r2SCAN run on LaAg4Al8 (I4/mmm, no. 139) finished: width of the hyperbolic frequency range = 0.00 eV, average interband contribution to Im(ε) in the 800–2500 nm range = 53
r2SCAN run on Mg12PtIn3 (P4/mmm, no. 123) finished: width of the hyperbolic frequency range = 0.00 eV, average interband contribution to Im(ε) in the 800–2500 nm range = 56